Simulation summary

SnGe₄Si₇ (#8), In dopant on a Ge site (site 3 of 4), site fraction 1/12 / r2SCAN / lattice parameter a: 14.80 Å / lattice constant b: 3.952 Å / c: 9.508 Å / average distance from the dopant site to its 4 nearest neighbors: 2.534 Å / lattice volume change on a per-atom basis: 1.322 %
Ca₂LaZn₃ (#123) / r2SCAN / lattice parameter a: 3.649 Å / c: 11.33 Å / volumetric mass density: 4.569 g/cc / mean distance to the closest neighbouring atom: 3.183 Å / shortest interatomic distance: 3.168 Å
BaGa₃Al₄ (#123), Si dopant on a Ga site (8-fold site), site fraction 1/24 / r2SCAN / lattice parameter a: 4.579 Å / c: 8.007 Å / average distance from the dopant site to its 8 nearest neighbors: 2.647 Å / lattice volume change on a per-atom basis: -0.129 %
BaMnP (P4/nmm), S substituting for P, 1 in 8 / PBEsol / lattice parameter a: 3.764 Å / c: 10.14 Å / average distance from the dopant site to its 4 nearest neighbors: 2.245 Å / lattice volume change on a per-atom basis: -0.580 %
Ag₂CuVTe₄ (#111) / r2SCAN / lattice parameter a: 6.364 Å / c: 5.976 Å
SrIn8 (I4/mmm) / PBEsol / lattice parameter a: 9.800 Å / c: 4.981 Å
VCr2Mn (I4/mmm), Co substituting for Mn, 1 in 8 / r2SCAN (remark: doubtful: the cells may be in different spin or electronic states, so their differences needn't come from the stated change) / lattice parameter a: 4.209 Å / c: 11.81 Å / average distance from the dopant site to its 8 nearest neighbors: 2.554 Å / lattice volume change on a per-atom basis: 13.94 %
Ag₉Zn₂Ga (#123), In dopant on a Zn site, site fraction 1/4 / r2SCAN (remark: doubtful: the k-mesh, or the interpolation on it, may be too coarse) / lattice parameter a: 4.104 Å / c: 12.08 Å
Sn₂Ge₃S₂Se₃ (#8) / PBEsol / lattice parameter a: 6.982 Å / lattice constant b: 3.962 Å / c: 16.40 Å / volumetric mass density: 5.588 g/cc / mean distance to the closest neighbouring atom: 2.663 Å / lattice parameter β (conventional cell): 97.77 degrees
Ti₂NbMo₅ (#139) / r2SCAN / lattice parameter a: 6.327 Å / c: 6.338 Å
PbSnS2 (P1) / PBEsol / lattice parameter a: 4.113 Å / lattice constant b: 7.128 Å / c: 10.88 Å
HfIrAl5 (P4/mmm) / r2SCAN / lattice parameter a: 4.185 Å / c: 6.713 Å
Sr₂LaTe₃, (11-20) film, t_film ≈ 9 Å, surface ∥ parent {110}_cubic / PBEsol / lattice parameter a: 7.932 Å / lattice constant b: 11.41 Å / mean distance to the closest neighbouring atom: 3.170 Å / distance between the outermost atomic planes: 7.268 Å
ZrPd7As2 (Fmmm), Au substituting for Pd (12-fold site), 1 in 21 / r2SCAN / lattice parameter a: 5.779 Å / lattice constant b: 5.783 Å / c: 19.89 Å / average distance from the dopant site to its 12 nearest neighbors: 2.866 Å / lattice volume change on a per-atom basis: 0.732 %
SrWO₄ (#13) / PBEsol / lattice parameter a: 5.369 Å / lattice constant b: 5.782 Å / c: 5.332 Å / volumetric mass density: 6.754 g/cc / mean distance to the closest neighbouring atom: 1.932 Å / lattice parameter β (conventional cell): 94.85 degrees [lab value: SrWO4 (scheelite, I41/a): density 6.354 g/cm³]
Ni₅Ga₆ (#71) / r2SCAN / lattice parameter a: 3.999 Å / lattice constant b: 5.830 Å / c: 11.91 Å / volumetric mass density: 8.516 g/cc / mean distance to the closest neighbouring atom: 2.456 Å / shortest interatomic distance: 2.434 Å